When marcasite-type NiSb2 (r²SCAN meta-GGA geometry, axes labelled b, a, c from longest to shortest) is calculated with LAK + Boltzmann transport with a constant mean free path (remark: the same calculation in r2SCAN missed its lab check; the mean Hall coefficient's sign depends on the scattering that is assumed), the weak-field ordinary Hall coefficient at 295 K with the magnetic field along the a axis is -1.30 ×10⁻¹⁰ m³/C, the ordinary RH (B ∥ b, B → 0, 295 K) is 1.82 ×10⁻¹⁰ m³/C, the normal Hall coefficient at 295 K in a weak magnetic field parallel to c (negative for n-type conduction) is -3.64 ×10⁻¹⁰ m³/C and the ordinary ⟨RH⟩ (295 K, B → 0, orientation average) is -1.04 ×10⁻¹⁰ m³/C.